According to r²SCAN+rVV10, initially clean Rh(100) after adsorption of 10.5 S atoms per nm² (1.15 nm² cell) (remark: a rebuilt layer, which a real surface needn't reach; from a provisional projection; its electronic state is in doubt; r2SCAN+rVV10's magnetism here may be an artefact) has an arithmetic mean of the S-Rh ICOHP over added S atoms bonded to 4 Rh of -2.73 eV and an avg. S-Rh bond order from ICOBI, added S on 4 Rh of 0.44.
At the DFT (r2SCAN) level, wurtzite GaN with Li on 4.17% of the cation sites and Nb on 4.17% of the cation sites (stress-free, one quasi-random Ga44Li2Nb2N48 cell, uniform polarization reversal through the layered hexagonal structure) (remark: the same calculation in r2SCAN+rVV10 missed its lab check; real films switch at far lower fields) shows an Ec (intrinsic, max. path slope, forward) of 32.6 MV/cm and an ideal coercive field from the steepest point of the switching energy profile, backward of 31.1 MV/cm.
According to r²SCAN+rVV10, a free-standing (010) film of 6 cation layers cut from polar orthorhombic (Pca21) Hf0.5Zr0.5O2 (polar axis c, Hf and Zr in alternate planes, 2×1 cell, bare, doped with 2 Gd for Hf and 1 O vacancy per 53 Å² cell, dopants in the middle layers) (remark: not checked against measurements; the doped film is only metastable; the k-mesh can miss a band edge; 4f levels left out) has an E_vac − E_VBM at the surface with the higher E_vac of 8.08 eV, an ionisation energy on the lower-vacuum-level side of 7.97 eV, an EEA on the high-vacuum-level side of the film of 4.46 eV, a χ (surface with lower E_vac) of 4.36 eV and a calculated bandgap (counting any surface states) of 3.6 eV.
According to hybrid DFT (HSE06), Ba on Hf's site next to interstitial Cu in monoclinic HfO2 in P21/c (in its lowest form at each charge) (remark: it may have changed its form; not checked against measurements) has a formation enthalpy change of the defect in charge state -1 with -2% equibiaxial strain in the (001) plane, Fermi energy at the valence-band edge of 1026 meV.
At the DFT (LDA) level, a rutile-type TiO2–GeO2 superlattice with (101) interfaces (2 and 2 cation planes in turn, stress-free, space group P21/c, the ideal rutile cell's axes) (remark: the same calculation in PBEsol on the r2SCAN+rVV10 structure missed its lab check) shows an ε∞ along a of 5.51, an optical dielectric constant along the b axis of 5.66 and a high-frequency dielectric constant along c of 6.24.
At the r²SCAN ΔSCF on r²SCAN+rVV10 geometries level, a surface Ti atom (bonded to 5 N, and to I of the adsorbate; 0.1 Å below the adsorbate-free surface's top heavy atom; one of 3 alike) beside reacted SiI4 (split into I3Si (on Ti) and I (on Ti)) on TiN(100) (clean surface) (coverage 0.86 per nm²) (remark: its lab check passed, but had no case like this; its calibration, in a metal, may not carry over; other products may be lower) shows a Ti 2p3/2 BE (vs. EF, one-point calibration to experiment) of 454.93 eV.
At the DFT (r2SCAN) level, magnesium incorporated on the silicon sublattice complexed with sulfur incorporated on the carbon sublattice (Mg_Si–S_C) in 4H-silicon carbide (in its lowest form at each charge) (remark: not checked against measurements) shows a defect relaxation volume for q = 0 of 15.6 Å3, a biaxial strain coefficient of the formation energy, (001) plane, tensile strain positive, charge state q = 0 of -491 meV/% and a dE_f/dε (uniaxial stress ∥ [100], tensile ε > 0, q = 0) of -197 meV/%.
According to r²SCAN on HSE06 geometries, carbon incorporated on the nitrogen sublattice complexed with oxygen incorporated on the nitrogen sublattice (C_N–O_N) in c-boron nitride (charge +1, spin 1/2, about C1 symmetry, nucleus: C with 4 B at 1.53 to 1.72 Å, part of the defect and with the most spin) (remark: in a test radical the isotropic part was over 25% off the all-electron value) has a ¹³C isotropic hyperfine parameter a_iso of 33.7 MHz and a ¹³C anisotropic hyperfine parameter b (A∥ = a + 2b) of 36.7 MHz.
According to hybrid DFT (HSE06), interstitial O near the a-HfO2/a-InGa3Zn2O8 interface (1.0 Å into the amorphous InGa3Zn2O8 from interface 2, bonded to 1 Hf + 1 In + 2 O at charge +2, bonded to 2 Hf + 1 In at charge -2) (remark: one site in one model; the glass itself may hold the carrier; not converged with the cell's size; this method missed its lab check) has a (+2/+1) charge transition level above the VBM of amorphous InGa3Zn2O8 of 0.17 eV, a (+2/+1) charge transition level below the CBM of amorphous InGa3Zn2O8 of 2.69 eV, a (+2/+1) charge transition level above the VBM of amorphous HfO2 of 0.08 eV and a (+2/+1) charge transition level below the CBM of amorphous HfO2 of 5.48 eV.
According to r²SCAN+rVV10 on rescaled rev-vdW-DF2 geometries, niobium replacing one silicon atom 0.5 Å beneath the C54-phase TiSi2(131) surface terminated by silicon and titanium (axes a < b < c) (remark: the same calculation in rev-vdW-DF2 missed its lab check on pure metals) has a ΔE_sub (Nb from Nb(s), Si to Si(s)) of 0.27 eV and a segregation energy relative to the equivalent site 4.6 Å below the surface (negative if this site is favored) of -1.21 eV.
According to rev-vdW-DF2//r²SCAN+rVV10, the removal of one surface atom as Al(g) on initially clean Al(100) after adsorption of 9.4 N atoms per nm² (1.27 nm² cell) (remark: not checked against measurements; a rebuilt layer, which a real surface needn't reach; an upper bound) has a removal energy at the easiest site found, with any ligands taken from the surface of 4.13 eV.
At the DFT (r2SCAN) level, an O atom (bonded to 1 Ga and 3 Zn; to 2 Ga and 2 Zn without the defect; 4.00 Å from the defect) at an O vacancy with one H 3.9 Å away (charge -1; as H on metal; the missing O was bonded to 3 Ga; the metals nearest to the vacant site are Ga at 1.3 Å, Ga at 1.5 Å, Zn at 1.8 Å, Zn at 3.2 Å and Zn at 3.3 Å) in amorphous Ga-Zn oxide (Ga:Zn = 1:1) (remark: such values missed their lab check; a learned potential made the glass; metals trap two of the electrons; the sign means little, as η is near 1) shows a C_Q (e²qQ/h) of ¹⁷O of -2.56 MHz and an asymmetry ηQ of the quadrupole coupling tensor of 0.98.
According to DFT-PBEsol, a 2-atom Co cluster on bare RuAl(110) (lowest flat-lying form) has a r_min(Co-Co) within the cluster of 2.57 Å, a minimum distance to surface Al atoms of 2.29 Å, a Bader net charge on the supported cluster (positive = electron-deficient) of -0.48 e, a ms of the cluster (Hirshfeld, net) of 3.4 μ_B and a cluster adhesion energy referenced to the unrelaxed gas-phase cluster in its supported shape (positive means bound) of 7.48 eV.
At the LAK on r²SCAN geometries level, an O atom (bonded to 4 In; 2.90 Å from the defect) at interstitial H (charge -1; as a hydroxyl; nearest metals Ga at 2.5 Å, Ga at 2.5 Å, In at 2.6 Å, In at 2.7 Å and In at 2.8 Å) in amorphous In-Ga-Zn oxide (In:Ga:Zn = 4:1:1) (remark: such values missed their lab check; a learned potential made the glass; the structure isn't a minimum in HSE06; metals trap two of the electrons, and in HSE06 such forms are almost never as stable as charge +1) shows a C_Q (e²qQ/h) of ¹⁷O of 1.38 MHz.
According to HSE06 on r²SCAN geometries, ZnTe (F-43m) with In on 6.25% of the Zn sites (1.1×10²¹ cm⁻³) (periodic array of neutral dopants, at the undoped r2SCAN+rVV10 lattice, no spin-orbit coupling) (remark: not checked against measurements) has a calculated energy gap of the pure host crystal of 2.283 eV.
According to r²SCAN on HSE06 geometries, scandium incorporated on the gallium sublattice complexed with zinc incorporated on the gallium sublattice (Sc_Ga–Zn_Ga) in wurtzite gallium nitride (charge 0, spin 1/2, about Cs symmetry, nucleus: N with 3 Ga at 1.95 Å and 1 Zn at 2.22 Å, with the most spin) (remark: in a test radical the isotropic part was over 25% off the all-electron value) has an isotropic ¹⁴N hfcc of 27.5 MHz and a ¹⁴N anisotropic hyperfine constant b (A∥ = a + 2b) of 19.1 MHz.
According to r²SCAN+rVV10, SiMe3Cl adsorbed on bare tetragonal SrTiO3(001), TiO2-ended (coverage 0.83 per nm², intact) (remark: not checked against measurements; the real surface's reconstruction is left out; at best metastable, as a reacted form is lower in r2SCAN+rVV10) has a ΔE_ads (negative means binding) of -0.81 eV.
At the r²SCAN molecular dynamics level, one impact of a neutral 50 eV Ar atom on reconstructed F-terminated amorphous SiO2 (incident at 30° from the normal, on a line that passes 1.22 Å from F at the top and 0.88 Å from O 3.1 Å below the top, slab at 0 K, depths below the host's highest atom, negative above it) (remark: one trajectory, not a mean; a learned potential made the glass) shows a distance between the projectile and the closest atom at time 0.8 fs of 3.23 Å, a distance between the projectile and the closest atom at time 5 fs of 2.64 Å, a distance between the projectile and the closest atom at time 9.2 fs of 2.09 Å, a distance between the projectile and the closest atom at time 13.5 fs of 1.68 Å, a distance between the projectile and the closest atom at time 18.2 fs of 1.64 Å and a distance between the projectile and the closest atom at time 23 fs of 1.97 Å.
According to hybrid DFT (HSE06), interstitial C near the interface of SiO2 on the polar faces of 4H-SiC (model 3) (1.5 Å into the 4H-SiC from interface 1, the Si face, (0001), of 4H-SiC against SiO2, bonded to 2 C + 1 Si at charge +2, bonded to 1 C + 3 Si at charge -2) (remark: one site in one model; its depth differs with its charge; this method missed its lab check) has a C-13 isotropic hyperfine constant (A_iso) on the maximum-spin atom, charge state -1 of 101.9 MHz.
According to hybrid DFT (HSE06), vacant O site near the boundary between non-crystalline La2O3 and non-crystalline HfO2 (4.1 Å into the amorphous HfO2 from interface 2, at a site bonded to 3 Hf) (remark: one site in one model) has a total spin magnetization in charge state +2 of 0.00 μ_B and a minimum Hf–Hf distance across the vacancy (q = +2) of 3.67 Å.
At the DFT-PBEsol level, vacancy-mediated gold diffusion on the platinum sublattice in fcc platinum (path: the lowest for long-range travel) shows a diffusion energy barrier of 1.36 eV.
At the BEEF-vdW on rescaled rev-vdW-DF2 geometries level, a layer of atomic F on the Al-terminated γ-TiAl(110) surface (indices of the four-atom cell, 4.4 F atoms/nm²) (remark: the same calculation in rev-vdW-DF2 missed its lab check on pure metals) shows an average adsorption energy per F atom relative to HF(g) − ½ H2(g), negative if exothermic of -1.66 eV.
According to r²SCAN with half a core hole, an O atom (neighbours Ga at 1.84 Å (which has 4 O), Ga at 1.89 Å (4 O), Ga at 1.92 Å (4 O)) in amorphous InGaZnO4 of low density (4.75 g/cm³) (defect-free, quenched sample 7, 1 eV broadening, energy scale calibrated to ZnO's measured peak) (remark: such values missed their lab check; a learned potential made the glass) has an O K-edge absorption onset at a cross section of 0.25 Mb of 533.07 eV, a normalized first moment of the O K-edge XAS spectrum over 528–548 eV of 539.12 eV and a photon energy at the only peak of the oxygen K-edge X-ray absorption spectrum of 538.0 eV.
According to HSE06 on r²SCAN geometries, an O atom (bonded to 2 In, 1 Ga and 1 Zn; to 2 In and 1 Ga without the defect; 3.08 Å from the defect) at interstitial H (charge -1; as a hydroxyl; nearest metals Ga at 2.4 Å, Ga at 2.5 Å, In at 2.6 Å, Ga at 2.7 Å and In at 2.9 Å) in non-crystalline In–Ga–Zn oxide with [In]:[Ga]:[Zn] = 2:3:1 (remark: such values missed their lab check; a learned potential made the glass; it may ionize in a larger cell; metals trap two of the electrons, and in HSE06 such forms are almost never as stable as charge +1) has a C_Q (e²qQ/h) of ¹⁷O of 4.18 MHz.
According to PW6B95-D3(BJ)//ωB97X-D3(BJ), the metathesis reaction Ga(C2H5)3 + GeH4 → GaH(C2H5)2 + GeH3CH2CH3 in the gas phase (remark: not checked against measurements) has an activation enthalpy at 298 K relative to the separated reactants on the singlet surface of 114.2 kJ mol⁻¹.
According to r²SCAN on r²SCAN+rVV10 geometries, a Cl atom (in a molecule with no bond to the surface; bonded to Cl; accepting an H bond from N) of intact adsorbed Cl2 on β-Si3N4(0001) surface with 6.0 NH2 and 6.0 NH groups per nm² (coverage 0.67 per nm²) (remark: less sure, as electrons probably drifted into a level that the hole pulls down; a charge-transfer final state, so the main line may lie higher) has a final-state partial charge on Cl from Bader analysis, including the charge of the core hole of 0.28 e and an adsorbate's uptake of Bader electrons in response to core ionisation (overstates the charge transfer) of 0.55.
According to binary-encounter-Bethe (BEB) theory on Hartree-Fock orbitals with an ωB97M-V threshold, gaseous GaFI (name: fluoroiodogallium) (remark: this method missed its lab check) has a peak electron-impact total ionization cross section (TICS) of 8.61 Å².
According to harmonic transition-state theory on r²SCAN+rVV10//rev-vdW-DF2, MoOBr(ads) → MoBr(ads) + O(ads) on tetragonal MoSi2(110) (Mo/Si termination) (remark: the same calculation in rev-vdW-DF2 missed its lab check on barriers; the saddle has no imaginary mode on a rigid slab) has a log₁₀ of the forward rate constant kf (s⁻¹) at 200 °C of -2.0, a log₁₀ of the forward rate constant kf (s⁻¹) at 300 °C of 0.6, a log₁₀ of the forward rate constant kf (s⁻¹) at 400 °C of 2.4 and a log₁₀(k_−1/s⁻¹), reverse step, per site with θ = 1 for each reacting adsorbate, T = 300 °C of 7.6.
At the optB88-vdW//rev-vdW-DF2 level, the reaction N2H4* → NH2NH* + H* on Ru(10-15) precovered with 1.8 acac per nm² (1.69 nm² cell, acac: acetylacetonate) (remark: not checked against measurements) shows a reaction energy with each species adsorbed separately of -0.06 eV.
According to hybrid DFT (HSE06), Ca on Al's site next to S on N's site in wurtzite AlN in P63mc (in its lowest form at each charge) (remark: not checked against measurements) has a Fermi level above EV at which the stable charge state changes between +1 and 0, for a hydrostatic volume change of -1.5% of 0.768 eV, a Fermi level above EV at which the stable charge state changes between +1 and 0, for a hydrostatic volume change of +1.5% of 0.756 eV, a thermodynamic transition level ε(+1/0) relative to the valence band maximum under -2% biaxial strain in the (001) plane of 1.017 eV, a thermodynamic transition level ε(+1/0) relative to the valence band maximum under +2% biaxial strain in the (001) plane of 0.522 eV, an ε(+1/0) − E_VBM for the lowest-energy orientation under [100] uniaxial stress at -1% strain of 0.817 eV and an ε(+1/0) − E_VBM for the lowest-energy orientation under [100] uniaxial stress at +1% strain of 0.720 eV.
According to HSE06-D3(BJ)//r²SCAN+rVV10, the etch reaction NiF2(s) + 2 HI(g) → NiI2(g) + 2 HF(g) of bulk solid NiF2 in P42/mnm (remark: only r2SCAN+rVV10 has a lab check's verdict) has an overall reaction energy per removed atom of 1.55 eV.
At the DFT (r2SCAN) level, an oxygen divacancy (V_O–V_O) in cubic yttrium oxide (charge 0, atom: Y with 4 O at 2.26 to 2.29 Å, 2.3 Å from the defect) (remark: leaves out electrons in basins with no nucleus) shows an Y Bader charge q (ground state) of 1.68 e and a change in Y Bader charge relative to the perfect crystal of -0.52 e.